{"formula": "hydrogenated amorphous silicon, with 10% H (modelled as H12Si108)", "case": "reaction Si-H + CH3OH → Si-OCH3 + H2 of one molecule with one Si-H bond, lowest found in a search over such bonds", "xc": "PBE0-D3(BJ) on r2SCAN+rVV10 geometries", "remark": "barely checked against measurements; a learned potential made the glass; some cells of the glass have a lower form; probably about 0.2 eV too low, to judge by coupled cluster on molecules", "transition-state energy (relative to the free gas and the empty glass) [eV]": 1.21}
{"formula": "amorphous CaMgSi2O6", "case": "reaction Ca-O + NH3 → Ca-NH2 + H-O of one molecule with one Ca-O bond, lowest found in a search over such bonds", "xc": "r2SCAN on r2SCAN+rVV10 geometries", "remark": "barely checked against measurements; a learned potential made the glass; probably about 0.2 eV too low, to judge by coupled cluster on molecules; the search is unsure in glasses with a metal; the attacked bond doesn't fully break", "transition-state energy (relative to the free gas and the empty glass) [eV]": 0.89}
{"formula": "vitreous GeSe2", "case": "reaction Ge-Se + HBr → Ge-Br + H-Se of one molecule with one Ge-Se bond, typical-bond average, N = 3", "xc": "PBE0-D3(BJ) on r2SCAN+rVV10 geometries", "remark": "barely checked against measurements; a learned potential made the glass; probably about 0.2 eV too low, to judge by coupled cluster on molecules; at some sites the attacked bond doesn't fully break; at some sites a higher saddle may lie on the way", "transition-state energy (relative to the free gas and the empty glass) [eV]": 0.94, "activation barrier (from the molecule's lowest state beside the bond) [eV]": 0.98}
{"formula": "uncovered amorphous Al2O3 surface", "case": "ligand transfer O* + NbCl5 → O-NbCl4* + Cl*, which hands Cl to a top Al atom (originally bonded to 3 O), surface area of 1.11 nm² per cell", "xc": "HSE06-D3(BJ)//r2SCAN+rVV10", "remark": "not checked against measurements; a higher saddle may lie on the way; one patch of a glass that a learned potential made", "transition-state energy (relative to the separated reactants) [eV]": -2.19, "reverse barrier [eV]": 0.35}
{"formula": "vitreous InGaZnO4", "case": "reaction Zn-O + NH3 → Zn-NH2 + H-O of one molecule with one Zn-O bond, at one 1.97 Å bond picked for a low transition state, with the attacked Zn bonded to 5 O, and the leaving O to 2 Zn, 1 Ga and 1 In at angles of 91°, 104° and 148° to the bond", "xc": "r2SCAN+rVV10", "remark": "barely checked against measurements; a learned potential made the glass; other bonds change too; probably about 0.2 eV too low, to judge by coupled cluster on molecules; the search is unsure in glasses with a metal; the attacked bond doesn't fully break; includes a lasting rearrangement of the glass; a higher saddle may lie on the way", "transition-state energy (relative to the free gas and the empty glass) [eV]": -0.07}
{"formula": "porous organosilicate glass (SiCOH) with a CH3:Si ratio of 2:3 (Si27C18O45H54 model)", "case": "reaction Si-CH3 + HBr → Si-Br + CH4 of one molecule with one Si-CH3 bond, minimum over the sampled bonds of this type", "xc": "PBE0-D3(BJ) on r2SCAN+rVV10 geometries", "remark": "barely checked against measurements; the glass is a bond-switching model; probably about 0.2 eV too low, to judge by coupled cluster on molecules", "transition-state energy (relative to the free gas and the empty glass) [eV]": 1.28}
{"formula": "B- and P-doped silica glass with B:P:Si = 3:2:14 (simulated as Si28B6P4O75)", "case": "reaction Si-O + HBr → Si-Br + H-O of one molecule with one Si-O bond, minimum over the sampled bonds of this type", "xc": "r2SCAN+rVV10", "remark": "barely checked against measurements; the glass is a bond-switching model; probably about 0.2 eV too low, to judge by coupled cluster on molecules; a higher saddle may lie on the way", "transition-state energy (relative to the free gas and the empty glass) [eV]": 0.71}
{"formula": "vitreous Al2SiO5", "case": "reaction Si-O + HCl → Si-Cl + H-O of one molecule with one Si-O bond, at a typical Si–O–Si linkage of 144°, breaking bond 1.61 Å, target Si bonded to 4 O, leaving O to 2 Si", "xc": "rev-vdW-DF2 on r2SCAN+rVV10 geometries", "remark": "barely checked against measurements; a learned potential made the glass; other bonds change too; probably about 0.2 eV too low, to judge by coupled cluster on molecules; the search is unsure in glasses with a metal; includes a lasting rearrangement of the glass", "transition-state energy (relative to the free gas and the empty glass) [eV]": 2.22}
{"formula": "vitreous Si4O5N2", "case": "reaction Si-O + HCl → Si-Cl + H-O of one molecule with one Si-O bond, one typical bond, r = 1.64 Å, θ(Si–O–Si) = 117°, nearest neighbors of attacked Si: 3 O and 1 N, of leaving O: 2 Si", "xc": "PBE0-D3(BJ) on r2SCAN+rVV10 geometries", "remark": "barely checked against measurements; a learned potential made the glass; probably about 0.2 eV too low, to judge by coupled cluster on molecules", "transition-state energy (relative to the free gas and the empty glass) [eV]": 1.78, "activation barrier (from the molecule's lowest state beside the bond) [eV]": 0.91}
{"formula": "amorphous SiO2 (densified)", "case": "reaction Si-O + H2 → Si-H + H-O of one molecule with one Si-O bond, typical-bond average, N = 3", "xc": "rev-vdW-DF2 on r2SCAN+rVV10 geometries", "remark": "barely checked against measurements; the glass is a bond-switching model; probably about 0.2 eV too low, to judge by coupled cluster on molecules; at some sites a higher saddle may lie on the way", "transition-state energy (relative to the free gas and the empty glass) [eV]": 2.67, "activation barrier (from the molecule's lowest state beside the bond) [eV]": 2.49}
{"formula": "vitreous MgSiO3", "case": "reaction Si-O + HBr → Si-Br + H-O of one molecule with one Si-O bond, one site chosen for a low-lying TS, bond length 1.64 Å, attacked Si neighbors: 4 O, leaving O neighbors: 1 Si + 2 Mg, angles to the bond: 116°, 134°", "xc": "r2SCAN+rVV10", "remark": "barely checked against measurements; a learned potential made the glass; other bonds change too; probably about 0.2 eV too low, to judge by coupled cluster on molecules; the search is unsure in glasses with a metal; the highest of 2 saddles; a higher saddle may lie on the way", "transition-state energy (relative to the free gas and the empty glass) [eV]": 1.06}
{"formula": "clean InN(0001) surface with indium adatoms in a (2×2) arrangement", "case": "reaction GeH4(g) → GeH3* + H* (dissociative adsorption; GeH3 goes to the In rest atom and H to the In adatom) at an adatom and the nearest rest atom (bare In and bare In), A = 1.30 nm² per surface cell", "xc": "rev-vdW-DF2//r2SCAN+rVV10", "remark": "r2SCAN+rVV10 missed its lab check on barriers; its electronic state is in doubt; the path was followed in a higher electronic state", "transition-state energy (relative to the separated reactants) [eV]": 0.22, "reverse barrier [eV]": 1.36}
{"formula": "borosilicate glass with four B to 15 Si (modelled as Si30B8O72)", "case": "reaction Si-O + H2 → Si-H + H-O of one molecule with one Si-O bond, at one 1.62 Å bond picked as typical, with the attacked Si bonded to 4 O, and the leaving O to 2 Si at an angle of 136° to the bond", "xc": "r2SCAN on r2SCAN+rVV10 geometries", "remark": "barely checked against measurements; the glass is a bond-switching model; probably about 0.2 eV too low, to judge by coupled cluster on molecules", "transition-state energy (relative to the free gas and the empty glass) [eV]": 2.76, "activation barrier (from the molecule's lowest state beside the bond) [eV]": 2.59}
{"formula": "hydroxylated m-HfO2(-111) surface bearing 2.3 terminal and 2.3 bridging OH plus 2.3 H2O per nm²", "case": "reaction O-H* + AlMe2(OiPr) → O-AlMe(OiPr)* + CH4 (first ligand exchange), A = 1.31 nm² per surface cell", "xc": "RPBE//r2SCAN+rVV10", "remark": "r2SCAN+rVV10 missed its lab check on barriers", "transition-state energy (relative to the separated reactants) [eV]": 0.29, "reverse barrier (from the adsorbed products) [eV]": 2.49}
{"formula": "Si(110), with one F on each top Si atom", "case": "etch step (*Si)SiF3 + Cl(g) → *Si• + SiClF3(g) (Cl• breaking the last Si-Si back bond; once the site has reacted with 2 F2), 1.25 nm² cell", "xc": "HSE06-D3(BJ)//r2SCAN+rVV10 with a ωB97M-V cluster correction", "remark": "r2SCAN+rVV10 missed its lab check on barriers; a barrierless path may exist; semilocal DFT tends to lower or remove radicals' barriers; without the halogen atom's spin-orbit coupling", "transition-state energy (relative to the separated reactants) [eV]": 0.38}
{"formula": "vitreous Al3O3N", "case": "reaction Al-O + H2 → Al-H + H-O of one molecule with one Al-O bond, at one 1.78 Å bond picked for a low product, with the attacked Al bonded to 4 O and 1 N, and the leaving O to 3 Al at angles of 131° and 134° to the bond", "xc": "PBE0-D3(BJ) on r2SCAN+rVV10 geometries", "remark": "barely checked against measurements; a learned potential made the glass; other bonds change too; probably about 0.2 eV too low, to judge by coupled cluster on molecules; the search is unsure in glasses with a metal; the attacked bond doesn't fully break", "transition-state energy (relative to the free gas and the empty glass) [eV]": 1.44, "activation barrier (from the molecule's lowest state beside the bond) [eV]": 0.84}
{"formula": "vitreous GeSe", "case": "reaction Ge-Se + HF → Ge-F + H-Se of one molecule with one Ge-Se bond, minimum over the sampled bonds of this type", "xc": "rev-vdW-DF2 on r2SCAN+rVV10 geometries", "remark": "barely checked against measurements; a learned potential made the glass; probably about 0.2 eV too low, to judge by coupled cluster on molecules; the attacked bond doesn't fully break", "transition-state energy (relative to the free gas and the empty glass) [eV]": 0.04}
{"formula": "vitreous LaAlO3", "case": "reaction La-O + CH3OH → La-OCH3 + H-O of one molecule with one La-O bond, one representative scissile bond (2.33 Å), attacked La centre bound to 7 O, leaving-group O bound to 1 Al and 2 La at 98° and 131° to the scissile bond", "xc": "PBE0-D3(BJ) on r2SCAN+rVV10 geometries", "remark": "barely checked against measurements; a learned potential made the glass; other bonds change too; probably about 0.2 eV too low, to judge by coupled cluster on molecules; the search is unsure in glasses with a metal; the attacked bond doesn't fully break; includes a lasting rearrangement of the glass; a higher saddle may lie on the way", "transition-state energy (relative to the free gas and the empty glass) [eV]": 1.75}
{"formula": "vitreous GeO2", "case": "reaction Ge-O + NH3 → Ge-NH2 + H-O of one molecule with one Ge-O bond, single reaction site picked for a low TS: breaking bond 1.77 Å, first shell of attacked Ge 4 O, first shell of leaving O 2 Ge, angle at leaving atom 114°", "xc": "r2SCAN+rVV10", "remark": "barely checked against measurements; a learned potential made the glass; probably about 0.2 eV too low, to judge by coupled cluster on molecules", "transition-state energy (relative to the free gas and the empty glass) [eV]": -0.15, "activation barrier (from the molecule's lowest state beside the bond) [eV]": 0.61}
{"formula": "a-SiC:H with 42 at.% H (modeled as Si40C44H60)", "case": "reaction Si-C + HBr → Si-Br + H-C of one molecule with one Si-C bond, at one 1.88 Å bond picked as typical, with the attacked Si bonded to 3 C and 1 Si, and the leaving C to 2 H and 2 Si at angles of 101°, 113° and 116° to the bond", "xc": "r2SCAN+rVV10", "remark": "barely checked against measurements; the glass is a bond-switching model; other bonds change too; probably about 0.2 eV too low, to judge by coupled cluster on molecules; a higher saddle may lie on the way", "transition-state energy (relative to the free gas and the empty glass) [eV]": 2.13, "activation barrier (from the molecule's lowest state beside the bond) [eV]": 0.48}
{"formula": "vitreous GeS2", "case": "reaction S-S + NH3 → S-NH2 + H-S of one molecule with one S-S bond, representative site, S–S bond 2.06 Å, attacked S bound to 1 S and 1 Ge, leaving S bound to 1 S and 1 Ge at 94° to the bond", "xc": "r2SCAN on r2SCAN+rVV10 geometries", "remark": "barely checked against measurements; a learned potential made the glass; probably about 0.2 eV too low, to judge by coupled cluster on molecules; the highest of 2 saddles; includes a lasting rearrangement of the glass", "transition-state energy (relative to the free gas and the empty glass) [eV]": 2.07}
{"formula": "amorphous SiOₓ with x = 1.75 (modelled as Si40O70)", "case": "reaction Si-Si + HBr → Si-Br + H-Si of one molecule with one Si-Si bond, at one 2.37 Å bond picked for a low transition state, with the attacked Si bonded to 3 O and 1 Si, and the leaving Si to 3 O and 1 Si at angles of 107°, 110° and 112° to the bond", "xc": "r2SCAN on r2SCAN+rVV10 geometries", "remark": "barely checked against measurements; the glass is a bond-switching model; other bonds change too; probably about 0.2 eV too low, to judge by coupled cluster on molecules", "transition-state energy (relative to the free gas and the empty glass) [eV]": 1.23, "activation barrier (from the molecule's lowest state beside the bond) [eV]": 1.07}
{"formula": "vitreous As2Se3", "case": "reaction Se-Se + H2 → Se-H + H-Se of one molecule with one Se-Se bond, one selected 2.37 Å bond with a low TS, the attacked Se bonded to 1 Se and 1 As, the leaving Se bonded to 1 Se and 1 As at 86° to the bond", "xc": "rev-vdW-DF2 on r2SCAN+rVV10 geometries", "remark": "barely checked against measurements; a learned potential made the glass; other bonds change too; probably about 0.2 eV too low, to judge by coupled cluster on molecules", "transition-state energy (relative to the free gas and the empty glass) [eV]": 1.20, "activation barrier (from the molecule's lowest state beside the bond) [eV]": 1.14}
{"formula": "amorphous La2Hf2O7", "case": "reaction Hf-O + NH3 → Hf-NH2 + H-O of one molecule with one Hf-O bond, lowest found in a search over such bonds", "xc": "r2SCAN+rVV10", "remark": "barely checked against measurements; a learned potential made the glass; probably about 0.2 eV too low, to judge by coupled cluster on molecules; the search is unsure in glasses with a metal; the attacked bond doesn't fully break; a higher saddle may lie on the way", "transition-state energy (relative to the free gas and the empty glass) [eV]": 0.68}
{"formula": "vitreous ZnSnO3", "case": "reaction Zn-O + H2O → Zn-OH + H-O of one molecule with one Zn-O bond, typical-bond average, N = 3", "xc": "PBE0-D3(BJ) on r2SCAN+rVV10 geometries", "remark": "barely checked against measurements; a learned potential made the glass; probably about 0.2 eV too low, to judge by coupled cluster on molecules; the search is unsure in glasses with a metal; a higher saddle may lie on the way; at some sites the energy may include a settling of the glass; at some sites the H passes by way of another atom", "transition-state energy (relative to the free gas and the empty glass) [eV]": 1.40}
{"formula": "Si0.5Ge0.5(100)-(2×1), with one Cl on each dimer atom", "case": "etch step Cl(g) → Cl (on the site's own Ge), with none of the surface's bonds parted, though Ge-Ge is stretched to 3.0 Å (the first reaction of Cl• near the Ge-Si dimer bond of (*Ge)2(*SiCl)GeCl), at a site where one Ge atom starts bonded to Cl at 2.16, Ge at 2.44, Ge at 2.45, Si at 2.47 Å, 1.22 nm² cell", "xc": "r2SCAN+rVV10", "remark": "this method missed its lab check on barriers; another bond may react more easily; its electronic state is in doubt; one random arrangement of the alloy; semilocal DFT tends to lower or remove radicals' barriers; the etchant has already bound at the start; the saddle may be that of another motion; without the halogen atom's spin-orbit coupling", "transition-state energy (relative to the separated reactants) [eV]": -1.25}
{"formula": "silicon oxycarbide (amorphous, 9 at% C, 0 at% H, model formula Si42C10O64)", "case": "reaction Si-C + CH3OH → Si-OCH3 + H-C of one molecule with one Si-C bond, minimum over the sampled bonds of this type", "xc": "r2SCAN on r2SCAN+rVV10 geometries", "remark": "barely checked against measurements; the glass is a bond-switching model; probably about 0.2 eV too low, to judge by coupled cluster on molecules", "transition-state energy (relative to the free gas and the empty glass) [eV]": 0.60}
{"formula": "vitreous La2Si2O7", "case": "reaction Si-O + H2 → Si-H + H-O of one molecule with one Si-O bond, typical-bond average, N = 3", "xc": "r2SCAN on r2SCAN+rVV10 geometries", "remark": "barely checked against measurements; a learned potential made the glass; probably about 0.2 eV too low, to judge by coupled cluster on molecules; the search is unsure in glasses with a metal; at some sites the attacked bond doesn't fully break", "transition-state energy (relative to the free gas and the empty glass) [eV]": 2.64}
{"formula": "amorphous Si2N2O with 1.7 NH2, 3.4 OH and 3.4 NH per nm²", "case": "etch step (*N)(*O)2SiF + HF(g) + NH3(g) → (*N)(*O)SiF2 + *OH + NH3(g) (HF breaking the Si-O back bond, with NH3 as the proton's relay), at the Si that starts bonded to F at 1.59, O at 1.62, O at 1.62 and N at 1.70 Å, whose 1.62 Å bond breaks, 1.18 nm² cell", "xc": "rev-vdW-DF2//r2SCAN+rVV10", "remark": "r2SCAN+rVV10 missed its lab check on barriers; a higher saddle may lie on the way; its edge-sharing tetrahedra may be unusually reactive; one patch of a glass that a learned potential made; one site of one small amorphous model; the saddle covers only a later part of the step; the surface is metastable, as it has a lower form", "transition-state energy (relative to the separated reactants) [eV]": -0.90}
{"formula": "phosphosilicate glass with one P to eight Si (modelled as Si32P4O74)", "case": "reaction P=O + H2 → P(H)-OH of one molecule with one P=O bond, at one 1.45 Å bond picked for a low transition state, with the attacked P bonded to 4 O, and the double bond's O to 1 P", "xc": "PBE0-D3(BJ) on r2SCAN+rVV10 geometries", "remark": "barely checked against measurements; the glass is a bond-switching model; other bonds change too; probably about 0.2 eV too low, to judge by coupled cluster on molecules; the highest of 2 saddles; a higher saddle may lie on the way", "transition-state energy (relative to the free gas and the empty glass) [eV]": 1.62, "activation barrier (from the molecule's lowest state beside the bond) [eV]": 1.48}
{"formula": "vitreous MgAl2O4", "case": "reaction Mg-O + HF → Mg-F + H-O of one molecule with one Mg-O bond, minimum over the sampled bonds of this type", "xc": "rev-vdW-DF2 on r2SCAN+rVV10 geometries", "remark": "barely checked against measurements; a learned potential made the glass; probably about 0.2 eV too low, to judge by coupled cluster on molecules; the search is unsure in glasses with a metal; the molecule may have easier ways to react; the attacked bond doesn't fully break", "transition-state energy (relative to the free gas and the empty glass) [eV]": -0.36}
{"formula": "hydroxylated rutile SnO2(110), with 4.7 terminal OH and 4.7 bridging OH per nm²", "case": "reaction O-H* + SnCl2 → O-SnCl* + HCl (first ligand exchange), 1.29 nm² cell", "xc": "r2SCAN+rVV10", "remark": "this method missed its lab check on barriers; a lower path may exist; sensitive to the slab's thickness", "transition-state energy (relative to the separated reactants) [eV]": -0.50, "reverse barrier (from the adsorbed products) [eV]": 0.13}